At the HSE06 hybrid DFT level, NaAlTi3O8 [Cm] shows a computed least direct gap of 4.44 eV. According to r2SCAN+rVV10, the (01-13) surface plane of CaGa2H2 [P-3m1] has a work function of 3.78 eV. At the DFT (PBEsol) level, Zr6Sn2O [P4/mnc] shows a shear modulus of 25 GPa and a Young's modulus of 71 GPa. At the r2SCAN meta-GGA level, Y2AsO [R-3m] shows a contrast of the reflectance between polarisations at 555 nm of 2 points. According to r2SCAN+rVV10, averaged at 300 K, Te2O5 [P21] has a mean hole mass of 3.62 mₑ. At the r2SCAN meta-GGA level, the (100) surface of NiO [Fm-3m] shows a surface energy of 1.13 J/m². According to r2SCAN meta-GGA, hexagonal perovskite RbMgH3 [P63/mmc] has a volume of 14.3 Å³ per atom. At the r2SCAN meta-GGA level, MgAg3Sn [P21/m] shows a formation energy of -0.08 eV per atom. At the HSE06 hybrid DFT level, Ca2BiO2(AsO4) [Cmc21] shows a net magnetic moment of 0.00 μB per atom. In the lab, CoAl4 (γ) shows a formation enthalpy of -161 kJ/mol. According to r2SCAN meta-GGA, CoAl4 [Cmmm] has a formation energy of -0.23 eV per atom. According to r2SCAN meta-GGA, the (213) surface of La4Cu2O [I4/mmm] has a surface energy of 0.87 J/m². According to G0W0@r2SCAN, with spin-orbit coupling where it matters, at 300 K, ordered ZnSe0.2S0.8 [I-4] has a density-of-states mass of the electrons by G0W0 of 0.18 mₑ.